chlorinated (1̄11) facet of m-HfO₂ carrying 9.2 Cl per square nanometre, ligand transfer Cl* + Zn(C2H5)2 → C2H5* + ZnCl(C2H5), which hands C2H5 to a top Hf atom (originally bonded to 4 O and 3 Cl), 1.31 nm² cell | rev-vdW-DF2//r2SCAN+rVV10 (remark: not checked against measurements; includes the strain of a crowded layer) | pre-reaction adsorption energy, negative for a bound state: -0.46 eV
quartz-type germania, germanium-site silicon (Si_Ge), in its lowest form at each charge | DD-r2SCAN (remark: not checked against measurements) | lowest eigenvalue of the elastic dipole tensor in charge state 0 (positive for lattice expansion): -1.8 eV | intermediate principal elastic dipole component, charge 0 (sign convention: positive = expansive): -0.9 eV | elastic dipole tensor, max. principal value (q = 0, > 0 for expansion): -0.3 eV
one Zr atom on free-standing graphene with a divacancy whose 4 rim atoms are replaced by O | HSE06+rVV10 on r2SCAN+rVV10 geometries (remark: the same calculation in r2SCAN+rVV10 missed its lab check) | saddle-point energy for passing through, measured from the free-atom limit: -3.97 eV | E_TS for penetration vs. adatom on the pristine sheet: -1.96 eV
CH₃CN on Ni(111) | RPBE//rev-vdW-DF2 (remark: the same calculation in rev-vdW-DF2 missed its lab check on binding energies) | harmonic Gibbs free energy of adsorption at 10 Pa and 200 °C: 0.70 eV | harmonic Gibbs free energy of adsorption at 10 Pa and 300 °C: 0.96 eV | harmonic Gibbs free energy of adsorption at 10 Pa and 400 °C: 1.21 eV
tetragonal zirconium trialuminide (space group I4/mmm, tetragonal), random distribution of interstitial oxygen, D023 structure, 2.9 per 100 lattice sites | GGA-PBEsol | smallest nearest-neighbour separation between oxygen atoms: 2.56 angstrom | minimum O–Zr nearest-neighbor distance: 2.16 angstrom | minimum O–Al nearest-neighbor distance: 1.82 angstrom | smallest nearest-neighbour separation between zirconium atoms: 3.87 angstrom | minimum Zr–Al nearest-neighbor distance: 2.77 angstrom | smallest nearest-neighbour separation between aluminum atoms: 2.65 angstrom
antipolar orthorhombic (Pbca) HfO2 with Ta on 6.25% of the cation sites and N on 3.12% of the anion sites, stress-free, one quasi-random Hf30Ta2O62N2 cell | GGA-PBEsol (remark: not checked against measurements) | ΔE relative to the polar Pca2_1 phase: -16.2 meV per formula unit
interstitial-type O defect near the boundary of non-crystalline HfO₂ on non-crystalline InGaZnO₄, 1.4 Å into the amorphous InGaZnO4 from interface 1, bonded to 1 O at charge +2, bonded to 1 Ga + 3 Zn at charge -2 | TASK (remark: one site in one model; a metastable level in HSE06; includes a wider rearrangement of the stack; the defect moves or rebonds away from this site; not converged with the cell's size; the same calculation in HSE06 missed its lab check) | +2/+1 CTL referenced to the VBM of amorphous InGaZnO₄: 1.15 eV
product complex of the gas-phase ligand exchange Ir(acac)(cod) + SiH2Cl2 → Ir(cod)Cl + SiH2ClOC(CH3)(CHC(CH3)(O)), singlet; acac: acetylacetonate, cod: 1,5-cyclooctadiene | PW6B95-D3(BJ)//ωB97X-D3(BJ) (remark: not checked against measurements) | ΔH_298 with respect to the isolated reactants: -48.5 kJ mol⁻¹
reaction TiF4(g) + 5/2 [AlI3]2(g) + 13/2 H2(g) → Al3Ti(s) + 2 AlF2I(g) + 13 HI(g) | rev-vdW-DF2 (remark: this method missed its lab check, putting depositions too far uphill) | electronic energy of reaction: 13.43 eV | ΔG_rxn (200 °C, each gas at 1 bar): 9.28 eV | ΔG_rxn (300 °C, each gas at 1 bar): 8.52 eV | ΔG_rxn (400 °C, each gas at 1 bar): 7.78 eV
InGaZnO₄ in the amorphous phase, O atom (bonded to 1 In, 1 Ga and 1 Zn; to 1 In, 2 Ga and 1 Zn without the defect; 2.71 Å from the defect) at an O vacancy holding two H (charge +2; as one H on metal and a hydroxyl; the missing O was bonded to 1 In, 1 Ga and 1 Zn; nearest metals Zn at 1.9 Å, Ga at 2.0 Å, In at 2.5 Å, Ga at 2.7 Å and Ga at 3.1 Å) | HSE06 on r2SCAN geometries (remark: such values missed their lab check; a learned potential made the glass; the sign means little, as η is near 1) | electric quadrupole coupling constant C_Q of the O-17 nucleus: -3.57 MHz
Si₃₀C₁₀O₅₅H₃₀ model of organosilicate glass (SiCOH) with a methyl-to-silicon ratio of 1:3, reaction Si-O + H2 → Si-H + H-O of one molecule with one Si-O bond, at one 1.61 Å bond picked as typical, with the attacked Si bonded to 4 O, and the leaving O to 2 Si at an angle of 142° to the bond, in the product | r2SCAN+rVV10 (remark: the glass is a bond-switching model) | distance of the departing oxygen atom from the attacked silicon atom: 2.87 angstrom | Si···H separation of the attacked centre and the guest molecule's attacking atom: 1.46 angstrom | H(attacking)–H(transferred) distance: 3.06 angstrom | distance between the leaving O and the transferred H: 0.96 angstrom
Ag solute at the Σ9 (114)[11̄0] STGB in bcc Mo, substituting for Mo, 4.75 solute atoms per nm² | r2SCAN + Landauer transport (remark: this method missed its lab check on pure metals' clean boundaries; may not be converged) | additional specific resistance due to the solute: 0.241 fΩ m² | specific resistance: 1.13 fΩ m² | mean electron reflectivity: 58.2 % | ballistic Landauer conductance per unit area: 0.5140 ×10¹⁵ S/m²
β-Si3N4(0001) with 6.0 NH2 and 6.0 NH per nm², etch step (*N)2(*NH)Si(SH) + HF(g) → (*N)2SiF(SH) + *NH2 (HF breaking the Si-N back bond (to *NH)), 1.50 nm² cell | r2SCAN+rVV10 | highest occupied level of the slab relative to the vacuum level before reaction: -4.55 eV | lowest unoccupied level of the slab relative to the vacuum level before reaction: -0.64 eV | change in outward dipole moment per cell from the initial surface to the adsorbed products: -0.24 e Å
clean Si(001)-2×1, with one Sb atom in the nearest like top site that isn't bonded to the site, reaction PH3(g) → PH2* + H* (dissociative adsorption) at the two atoms of one dimer (bare Si and bare Si), 2.36 nm² cell | transition-state theory on r2SCAN+rVV10 (remark: this method missed its lab check on barriers; the adsorbed state is at another site) | log10[k(400 °C)/s⁻¹], starting from the adsorbed state: 7.5 | log10[k(600 °C)/s⁻¹], starting from the adsorbed state: 8.6 | log10[k(800 °C)/s⁻¹], starting from the adsorbed state: 9.4 | log10[k(1000 °C)/s⁻¹], starting from the adsorbed state: 9.9
(0001) surface of α-Al₂O₃ with 5.1 HBr per nm² adsorbed on the clean surface, 1.37 nm² cell | r2SCAN+rVV10 (remark: from a provisional projection) | mean Br-Al ICOHP for added Br bonded to 1 Al: -7.50 eV | mean ICOBI per Br–Al bond, added Br with 1 Al neighbors: 0.99
tantalum-doped P6₃mc ZnO with 2.08% substitution on the zinc sublattice (8.8×10²⁰ dopant atoms/cm³), periodic array of neutral dopants, at the undoped r2SCAN lattice, site symmetry 3m, no spin-orbit coupling | TASK on r2SCAN geometries (remark: not checked against measurements) | band velocity at the Fermi surface normalized to the undoped band's (corrected for the dopant array's band folding): 0.85 | unfolded spectral weight at the Fermi level: 74 % | proportion of the band's wavefunction weight on Ta sites at E = E_F: 2.3 % | projection of the pristine host band onto the atom the dopant replaces, at the Fermi surface: 1.0 %
orthorhombic nickel monosilicide (space group Pnma, orthorhombic), MnP-type structure, axes b < a < c, in shear on (001) along [010], other stresses relaxed | GGA-PBEsol (remark: the same calculation in r2SCAN missed its lab check; not well converged with the k-mesh, so an early peak may not be real) | ideal shear strength (ISS) taken as the first peak in true stress: 8.70 GPa
silicon, technetium interstitial (Tcᵢ), in its lowest form at each charge | HSE | V_rel (q = 0): 1.1 Å³ | biaxial strain coefficient of the defect formation energy ((001) plane, tensile positive), lowest value over all orientations, charge state 0: -23 meV/% | maximum dE_f/dε over defect orientations for biaxial tensile strain in the (001) plane, charge state 0: -1 meV/% | dE_f/dε for uniaxial stress ∥ [110] (ε > 0 in tension, q = 0, min. over orientations): -11 meV/% | highest slope of formation energy vs. tensile strain among defect orientations, uniaxial stress along [110], charge 0: 0 meV/%
H-elimination step cyclo[CCHCH(O)CH₂CH₂CH]* → cyclo[CCCH₂CH₂CH(O)CH]* + H* on an Ru(0001) slab | harmonic transition-state theory on rev-vdW-DF2 (remark: this method missed its lab check on barriers) | decadic logarithm of the forward rate coefficient in s⁻¹ at 200 °C: 9.7 | decadic logarithm of the forward rate coefficient in s⁻¹ at 300 °C: 10.3 | decadic logarithm of the forward rate coefficient in s⁻¹ at 400 °C: 10.7 | log₁₀(k_−1/s⁻¹), reverse step, per site with θ = 1 for each reacting adsorbate, T = 300 °C: 7.1
one N atom replacing one O atom in amorphous In-Ga oxide (In:Ga atomic ratio 1:2), mean over 3 sites with 3 Ga around the replaced O | HSE (remark: a learned potential made the glass; not checked against measurements, and a related check on crystals missed) | energy change on filling the oxygen vacancy from ½N₂ (charge 0 before and -1 after, Fermi level at the conduction band edge, negative if favourable): -0.62 eV | energy change on filling the oxygen vacancy from ½N₂ (charge +2 before and -1 after, Fermi level at the conduction band edge, negative if favourable): -0.46 eV
reaction RhH(CO)(g) + e⁻ → Rh(CO)(g) + H⁻(g) | r2SCAN-D4//ωB97X-D3(BJ) (remark: not checked against measurements) | thermodynamic energy threshold E_thr at 0 K: 2.24 eV
amorphous Ga-Zn mixed oxide with a molar Ga-to-Zn ratio of 1:1, Zn atom (bonded to 4 O at 1.96 to 2.10 Å), defect-free, quenched sample 2 | r²SCAN (remark: such values missed their lab check; a learned potential made the glass) | QCC C_Q for Zn-67: 15.8 MHz | η_Q: 0.50
the gas-phase dissociative electron attachment e⁻ + MoCp2Me2 → MoCpMe2⁻ + Cp | ωB97M-V//ωB97X-D3(BJ) (remark: not checked against measurements; a ground state's spin is unsure) | thermodynamic energy threshold E_thr at 0 K: 2.77 eV
the gas-phase dissociation SiMe2I2 → SiMeI2 + CH3 | B2GP-PLYP-D3(BJ)//ωB97X-D3(BJ) (remark: not checked against measurements) | 0 K bond dissociation energy: 3.68 eV